{"compound": "SrY2B15H2", "space_group": "I4/mmm", "method": "r2SCAN meta-GGA", "mass density [g/cm³]": 3.55, "E_hull (compound itself excluded from the hull) [meV atom⁻¹]": 91, "cohesive energy E_c [eV atom⁻¹]": 5.85, "density of states at the Fermi level [per eV per atom]": 0.09}
{"compound": "Sc2Ni2GeTe", "space_group": "I-42d", "method": "r2SCAN meta-GGA", "mass density [g/cm³]": 6.39, "E_hull (compound itself excluded from the hull) [meV atom⁻¹]": 21, "cohesive energy E_c [eV atom⁻¹]": 4.82}
{"compound": "cesium platinum telluride Cs2PtTe2", "space_group": "Immm, no. 71", "method": "r2SCAN+rVV10", "mass density [g/cm³]": 6.35, "E_hull (compound itself excluded from the hull) [meV atom⁻¹]": -49, "cohesive energy E_c [eV atom⁻¹]": 3.52}
{"compound": "AgBa4GeHgSb", "space_group": "R3m, no. 160", "method": "r2SCAN meta-GGA", "mass density [g/cm³]": 6.19, "E_hull (compound itself excluded from the hull) [meV atom⁻¹]": 44, "cohesive energy E_c [eV atom⁻¹]": 2.99}
{"compound": "Zr2Rh5PtB", "space_group": "I4mm", "method": "r2SCAN meta-GGA", "mass density [g/cm³]": 11.50, "cohesive energy E_c [eV atom⁻¹]": 6.53, "density of states at the Fermi level [per eV per atom]": 0.675}
{"compound": "CuTaO3", "space_group": "C2/m", "method": "r2SCAN+U", "mass density [g/cm³]": 6.65, "E_hull (compound itself excluded from the hull) [meV atom⁻¹]": 35}
{"compound": "calcium hafnium nitride Ca2HfN2", "space_group": "R-3m, no. 166", "method": "r2SCAN+rVV10", "mass density [g/cm³]": 5.65, "cohesive energy E_c [eV atom⁻¹]": 5.57, "density of states at the Fermi level [per eV per atom]": 0.314}
{"compound": "As2P4Si4W", "space_group": "P-6m2, no. 187", "method": "rev-vdW-DF2", "mass density [g/cm³]": 4.26, "E_hull (compound itself excluded from the hull) [meV atom⁻¹]": 36}
{"compound": "intermetallic TaPtGa", "space_group": "Cmcm, no. 63", "method": "r2SCAN meta-GGA", "mass density [g/cm³]": 15.80, "E_hull (compound itself excluded from the hull) [meV atom⁻¹]": 200, "cohesive energy E_c [eV atom⁻¹]": 5.98, "density of states at the Fermi level [per eV per atom]": 0.45}
{"compound": "BLi3O", "space_group": "Immm, no. 71", "method": "r2SCAN meta-GGA", "mass density [g/cm³]": 1.55, "E_hull (compound itself excluded from the hull) [meV atom⁻¹]": 138, "cohesive energy E_c [eV atom⁻¹]": 3.90, "density of states at the Fermi level [per eV per atom]": 0.06}
{"compound": "Al2B6Mg2O", "space_group": "R-3m, no. 166", "method": "r2SCAN meta-GGA", "mass density [g/cm³]": 3.13, "E_hull (compound itself excluded from the hull) [meV atom⁻¹]": 51, "cohesive energy E_c [eV atom⁻¹]": 5.22, "density of states at the Fermi level [per eV per atom]": 0.05}
{"compound": "SSbScSe2", "space_group": "Pnma, no. 62", "method": "r2SCAN meta-GGA", "mass density [g/cm³]": 4.52, "E_hull (compound itself excluded from the hull) [meV atom⁻¹]": 58, "cohesive energy E_c [eV atom⁻¹]": 4.06}